Computed values

r²SCAN gives Y2ScCu2 (P4/mbm) a n(Y 4d) per atom summed over filled states of 2.3, a centroid of the occupied Y 4d PDOS (EF = 0) of -1.70 eV, a n(Sc 3d) per atom summed over filled states of 1.7, a centroid of the occupied Sc 3d PDOS (EF = 0) of -1.02 eV, a n(Cu 3d) per atom summed over filled states of 9.7 and a centroid of the occupied Cu 3d PDOS (EF = 0) of -3.32 eV.
r²SCAN predicts that tetragonal FeAgZn (P4/nmm, No. 129) has a n(Fe 3d) per atom summed over filled states of 6.8, a centroid of the occupied Fe 3d PDOS (EF = 0) of -2.57 eV, a n(Ag 4d) per atom summed over filled states of 9.9, a centroid of the occupied Ag 4d PDOS (EF = 0) of -5.00 eV, a n(Zn 3d) per atom summed over filled states of 10 and a centroid of the occupied Zn 3d PDOS (EF = 0) of -7.55 eV.
r2SCAN+U+rVV10 predicts that orthorhombic K2MoOCl5 (Pnma, No. 62) has a n(K 3p) per atom summed over filled states of 6.0, a band center ε_3p − E_VBM of occupied K states of -11.55 eV, a n(Mo 4d) per atom summed over filled states of 3.8, a band center ε_4d − E_VBM of occupied Mo states of -3.61 eV, a n(O 2p) per atom summed over filled states of 4.4 and a band center ε_2p − E_VBM of occupied O states of -3.52 eV.
r²SCAN gives Heusler PrAg2In a n(In 5p) per atom summed over filled states of 2.5 and a centroid of the occupied In 5p PDOS (EF = 0) of -2.03 eV.
r²SCAN gives monoclinic La3Pt3Al8 (C2/m, No. 12) a n(Al 3p) per atom summed over filled states of 2.1 and a centroid of the occupied Al 3p PDOS (EF = 0) of -3.24 eV.
r²SCAN predicts that ZrTi4In3 (P4/mmm) has a n(Zr 4d) per atom summed over filled states of 3.2, a centroid of the occupied Zr 4d PDOS (EF = 0) of -1.39 eV, a n(Ti 3d) per atom summed over filled states of 2.9, a centroid of the occupied Ti 3d PDOS (EF = 0) of -1.26 eV, a n(In 5s) per atom summed over filled states of 1.1 and a centroid of the occupied In 5s PDOS (EF = 0) of -6.19 eV.
r²SCAN predicts that Mg16Al12Ge (Cm) has a n(Al 3p) per atom summed over filled states of 3.0, a centroid of the occupied Al 3p PDOS (EF = 0) of -3.31 eV, a n(Ge 4s) per atom summed over filled states of 1.7, a centroid of the occupied Ge 4s PDOS (EF = 0) of -8.20 eV, a n(Ge 4p) per atom summed over filled states of 3.4 and a centroid of the occupied Ge 4p PDOS (EF = 0) of -3.32 eV.
r²SCAN gives monoclinic Y3ONSe2 (C2/m, No. 12) a n(Y 4d) per atom summed over filled states of 1.6, a band center ε_4d − E_VBM of occupied Y states of -2.43 eV, a n(O 2p) per atom summed over filled states of 4.9, a band center ε_2p − E_VBM of occupied O states of -3.05 eV, a n(N 2p) per atom summed over filled states of 4.1 and a band center ε_2p − E_VBM of occupied N states of -1.12 eV.
r²SCAN gives LaTcSi (P4/nmm) a n(Si 3p) per atom summed over filled states of 2.8 and a centroid of the occupied Si 3p PDOS (EF = 0) of -3.03 eV.
r²SCAN gives Ba(ClO3)2·H2O (C2/c) a n(O 2p) per atom summed over filled states of 4.8 and a band center ε_2p − E_VBM of occupied O states of -2.77 eV.
r2SCAN+rVV10 gives orthorhombic K5OIBr2 (Immm, No. 71) a n(K 3p) per atom summed over filled states of 6.0, a band center ε_3p − E_VBM of occupied K states of -14.26 eV, a n(O 2p) per atom summed over filled states of 5.4, a band center ε_2p − E_VBM of occupied O states of -0.54 eV, a n(I 5p) per atom summed over filled states of 5.7 and a band center ε_5p − E_VBM of occupied I states of -3.46 eV.
r²SCAN predicts that monoclinic Hf2Ta3Ga4 (P21/c, No. 14) has a n(Hf 5d) per atom summed over filled states of 3.0, a centroid of the occupied Hf 5d PDOS (EF = 0) of -1.93 eV, a n(Ta 5d) per atom summed over filled states of 4.0, a centroid of the occupied Ta 5d PDOS (EF = 0) of -1.94 eV, a n(Ga 4s) per atom summed over filled states of 1.0 and a centroid of the occupied Ga 4s PDOS (EF = 0) of -7.03 eV.
r2SCAN+U predicts that triclinic Mn3Cr3Nb2O16 (P1, No. 1) has a n(O 2p) per atom summed over filled states of 4.9 and a band center ε_2p − E_VBM of occupied O states of -3.58 eV.
r²SCAN predicts that tetragonal Zr2Cu3 (P4/nmm, No. 129) has a n(Zr 4d) per atom summed over filled states of 3.3, a centroid of the occupied Zr 4d PDOS (EF = 0) of -2.07 eV, a n(Cu 3d) per atom summed over filled states of 9.7 and a centroid of the occupied Cu 3d PDOS (EF = 0) of -3.50 eV.
r²SCAN gives shirokshinite (KNaMg2Si4O10F2) a n(F 2p) per atom summed over filled states of 5.8 and a band center ε_2p − E_VBM of occupied F states of -1.89 eV.
r2SCAN+U predicts that orthorhombic RbMnZrF7 (Cmcm, No. 63) has a n(Rb 4p) per atom summed over filled states of 6.0, a band center ε_4p − E_VBM of occupied Rb states of -8.65 eV, a n(Mn 3d) per atom summed over filled states of 5.1, a band center ε_3d − E_VBM of occupied Mn states of -1.23 eV, a n(Zr 4d) per atom summed over filled states of 1.5 and a band center ε_4d − E_VBM of occupied Zr states of -4.91 eV.
r²SCAN gives tetragonal Y2Ir5GeB2 (P4/mbm, No. 127) a n(Y 4d) per atom summed over filled states of 2.2, a centroid of the occupied Y 4d PDOS (EF = 0) of -3.79 eV, a n(Ir 5d) per atom summed over filled states of 7.9, a centroid of the occupied Ir 5d PDOS (EF = 0) of -3.45 eV, a n(Ge 4s) per atom summed over filled states of 1.4 and a centroid of the occupied Ge 4s PDOS (EF = 0) of -9.87 eV.
r²SCAN predicts that tetragonal MgZr4Ir5 (P4/mmm, No. 123) has a n(Zr 4d) per atom summed over filled states of 3.0, a centroid of the occupied Zr 4d PDOS (EF = 0) of -3.58 eV, a n(Ir 5d) per atom summed over filled states of 8.1 and a centroid of the occupied Ir 5d PDOS (EF = 0) of -3.34 eV.
r2SCAN+rVV10 gives orthorhombic CaAgScTe3 (Cmcm, No. 63) a n(Ag 4d) per atom summed over filled states of 9.9, a band center ε_4d − E_VBM of occupied Ag states of -4.86 eV, a n(Sc 3d) per atom summed over filled states of 1.7, a band center ε_3d − E_VBM of occupied Sc states of -2.52 eV, a n(Te 5s) per atom summed over filled states of 1.8 and a band center ε_5s − E_VBM of occupied Te states of -11.29 eV.
r²SCAN predicts that LaNiAgSn2 (P4/nmm) has a n(Ag 4d) per atom summed over filled states of 9.8, a centroid of the occupied Ag 4d PDOS (EF = 0) of -5.01 eV, a n(Sn 5s) per atom summed over filled states of 1.4, a centroid of the occupied Sn 5s PDOS (EF = 0) of -7.63 eV, a n(Sn 5p) per atom summed over filled states of 2.9 and a centroid of the occupied Sn 5p PDOS (EF = 0) of -2.72 eV.
r2SCAN+rVV10 gives GdYBr6 (C2) a n(Gd 5d) per atom summed over filled states of 1.7, a n(Gd 4f) per atom summed over filled states of 7.1, a band center ε_4f − E_VBM of occupied Gd states of -3.71 eV, a n(Y 4d) per atom summed over filled states of 1.7, a n(Br 4p) per atom summed over filled states of 5.3 and a band center ε_4p − E_VBM of occupied Br states of -1.31 eV.
r²SCAN gives orthorhombic Sc2TiRu2 (Cmmm, No. 65) a n(Sc 3d) per atom summed over filled states of 1.8, a centroid of the occupied Sc 3d PDOS (EF = 0) of -1.73 eV, a n(Ti 3d) per atom summed over filled states of 2.7, a centroid of the occupied Ti 3d PDOS (EF = 0) of -2.49 eV, a n(Ru 4d) per atom summed over filled states of 7.4 and a centroid of the occupied Ru 4d PDOS (EF = 0) of -2.49 eV.
r2SCAN+rVV10 gives monoclinic Gd(C2O4)Cl·3H2O (P21/c, No. 14) a n(Gd 5d) per atom summed over filled states of 1.1, a band center ε_5d − E_VBM of occupied Gd states of -3.55 eV, a n(Gd 4f) per atom summed over filled states of 7.0, a band center ε_4f − E_VBM of occupied Gd states of -2.55 eV, a n(H 1s) per atom summed over filled states of 0.4 and a band center ε_1s − E_VBM of occupied H states of -6.70 eV.
r²SCAN gives monoclinic Sr4MgAg (P21/m, No. 11) a n(Ag 4d) per atom summed over filled states of 9.9 and a centroid of the occupied Ag 4d PDOS (EF = 0) of -4.97 eV.